Calculated properties

## La2AsSe in P4/mmm
DFT (LDA) results
energy of formation: -1.84 eV/atom